Simulation summary

formula & system & method & remark & shift of the onset of the O K-edge absorption (relative to the same atom without the defect) [eV] & shift of the centroid of the O K-edge absorption (relative to the same atom without the defect) [eV] \\
\hline
a-InGaZnO₄ (low density, 4.75 g/cc) & O atom (neighbours Zn at 1.85 Å (which has 3 O), Ga at 1.90 Å (4 O), In at 2.12 Å (3 O); 2.68 Å from the defect) at an O vacancy (charge 0; the missing O was bonded to 2 In and 1 Zn; nearest metals In at 2.1 Å, In at 2.2 Å, Zn at 2.5 Å, Zn at 2.8 Å and Zn at 3.6 Å) & LAK with a full core hole on r2SCAN geometries & such values missed their lab check; a learned potential made the glass & -0.44 & -0.19 \\